the (001) Mo8NbTa2 surface [C2/m] (13.7 Å thick layer) was studied in HSE06, where its calculated band gap equals 0.00 eV.
Within HSE06+D3(BJ), ordered HfTaTe1.5S0.5Se2 [Cm] is found to have a calculated band gap of 0.00 eV.
Within LDA, CoPt2Ni3 [P-3m1] is found to have a calculated band gap of 0.00 eV.
Within r2SCAN+rVV10, the (11-20) ZnKP surface [P6_3/mmc] (4.0 Å thick layer) is found to have a calculated band gap of 1.74 eV.
Al3Ga4N7 [Imm2] was studied in HSE06, where its calculated band gap equals 3.91 eV.
Experimentally, GeBiSbTe4 (trigonal, R-3m) has a band gap of 0.2 eV. GeBiSbTe4 [Cm] was studied in rev-vdW-DF2, where its calculated band gap equals 0.29 eV.
the (010) Fe5Si surface [Cmmm] (11.8 Å thick layer) was studied in HSEsol, where its calculated band gap equals 0.00 eV.
ordered Mg0.5Hg0.5Se [Pmn2_1] was studied in HSE06, where its calculated band gap equals 1.34 eV.